- Co3O6Rb(010) (C2/m), 4.2 Å film: HSE06 magnetization M 0.60 Bohr magnetons per atom
- K2Se4SnZr (P2/m), neutral Se self-interstitial (Se(i)), 32-atom cell, from the pure elements: vdW-DF2 (remark: doubtful: it includes the strain energy of another functional's geometry) formation energy 1.88 eV
- AsPd2Te (P21/c), As-site Sn (SnAs), 1 in 8: GGA-PBEsol DOS near E_F (about ±0.4 eV) 0.460 states/eV per atom
- CsSc3Cu2Te6 (C2/m), neutral Sc vacancy (6-fold site), 36-atom cell, from the pure elements: LDA (remark: doubtful: it includes the strain energy of another functional's geometry) formation energy 4.73 eV